Computed values

[GGA-PBEsol] CsCl-type NiAl(110) / C11b WSi2(110) junction, stacking from bottom to top, 8:5 coincidence cell, strain ≤ 1.6%, close-packed rows rotated by 24° from one crystal to the next (remark: the same calculation in r2SCAN missed its lab check; an idealized interface): adhesion energy of WSi2 on NiAl = 3.32 J m⁻²
[GGA-PBEsol] rock-salt TaC(001) / bcc W(110) junction, stacking from bottom to top, 5:7 coincidence cell, strain ≤ 0.3%, close-packed rows rotated by 9° from one crystal to the next (remark: the same calculation in r2SCAN missed its lab check; an idealized interface): work of adhesion per unit area for tungsten atop TaC = 3.73 J m⁻²
[r²SCAN] the bcc Mo(110) / Ta-terminated CuAl2-type Ta2Si(110) junction, listed from the bottom up, matched at 10:3 surface cells, strained by up to 2%, each crystal's close-packed rows turned from the last one's by 1° (remark: this method missed its lab check; an idealized interface): Wad (Ta2Si on Mo) = 4.08 J m⁻²
[GGA-PBEsol] fcc Cu(111) / Y-terminated C15 Al2Y(111) junction, stacking from bottom to top, 19:4 coincidence cell, strain ≤ 0.4%, close-packed rows rotated by 23° from one crystal to the next (remark: the same calculation in r2SCAN missed its lab check; an idealized interface): Wad (Al2Y on Cu) = 2.69 J m⁻²